At the r2SCAN level, a (201)-oriented surface of V2Cr2C3 [C2/m] shows a surface energy of 2.14 J/m². According to r2SCAN, the (10-13) surface of Ba3SrSn2O6 [P-3m1] (remark: perhaps lowered by a distortion) has a surface energy of 0.70 J/m². At the r2SCAN level, a (100)-oriented surface of AgPF6 (silver(I) hexafluorophosphate) [Fm-3m] (remark: perhaps lowered by a distortion) shows a surface energy of 0.11 J/m². At the r2SCAN level, the (001) surface of Ca4ZnO5 [I4] shows a surface energy of 0.77 J/m². At the r2SCAN level, the (010) surface of B4C [Cm] shows a surface energy of 3.80 J/m². According to r2SCAN, a (10-14)-oriented surface of Ti3ON [R3c] has a surface energy of 2.19 J/m². According to r2SCAN, a (105)-oriented surface of ordered TiIn0.8Al0.2 [P4/mmm] has a surface energy of 1.21 J/m². At the r2SCAN level, a (11-20)-oriented surface of LiMgAlH6 [P321] shows a surface energy of 0.62 J/m². According to r2SCAN, a (110)-oriented surface of Sc3HgN [Pm-3m] has a surface energy of 1.82 J/m². According to r2SCAN, a (331)-oriented surface of ZrNiPb [F-43m] (ISPIN = 1) (remark: may be polar) has a surface energy of 1.87 J/m². At the r2SCAN level, a (100)-oriented surface of Y6Ir5 [Immm] shows a surface energy of 1.45 J/m². According to r2SCAN, a (010)-oriented surface of Sr2Al3Si [Pmm2] has a surface energy of 0.95 J/m². At the r2SCAN level, the (110) surface of MnB4 [Im-3m] (no spin) shows a surface energy of 0.41 J/m². According to r2SCAN+D4, the (011) surface of C12TeF10 [P21] has a surface energy of 0.10 J/m². At the r2SCAN level, a (010)-oriented surface of TiV2C2 [Immm] shows a surface energy of 2.35 J/m². At the r2SCAN level, a (110)-oriented surface of Cs2S3 (dicesium trisulfide) [Cmc2_1] shows a surface energy of 0.15 J/m². At the r2SCAN level, the (11-20) surface of Ca2Pt6Si3 [P-62m] shows a surface energy of 1.32 J/m². According to r2SCAN+rVV10, the (100) surface of Tl3PmS3 [P21/m] has a surface energy of 0.22 J/m². According to r2SCAN+rVV10, the (001) surface of NaSrPS4 [P21/m] has a surface energy of 0.26 J/m². According to r2SCAN, a (001)-oriented surface of HgIn2Te2 [P2_1/m] (alt. termination) has a surface energy of 0.23 J/m². According to r2SCAN, the (210) surface of Ba6ZrS8 [Fm-3m] has a surface energy of 0.55 J/m². At the r2SCAN level, a (210)-oriented surface of ThRu2 [Fd-3m] (remark: perhaps lowered by a distortion) shows a surface energy of 1.79 J/m². At the r2SCAN level, a (010)-oriented surface of Cu2SnSe2S [Cc] shows a surface energy of 0.39 J/m². According to r2SCAN, a (100)-oriented surface of Sr2IrNbO6 [C2/m] has a surface energy of 1.42 J/m².